DFT results

| formula | space group | case | theory | remark | lowest principal value of the elastic dipole tensor for q = +2, E$_F$ = E$_{VBM}$ (positive = expansive) [eV] | elastic dipole P$_{mid}$ (intermediate eigenvalue, positive for outward expansion of the crystal), charge +2, E$_F$ = VBM [eV] | largest principal value of the elastic dipole tensor in charge state +2 with the Fermi level at the VBM (positive for lattice expansion) [eV] |
|---|---|---|---|---|---|---|---|
| ordered Hf$_{0.5}$Zr$_{0.5}$O$_2$ | Pc, #7 | F$_{\mathrm{O}}$–Ta$_{\mathrm{Hf}}$, ordered alloy, ground-state structure in each charge state | r2SCAN | the pair may not be bound; not checked against measurements | -6.9 | -2.4 | 3.7 |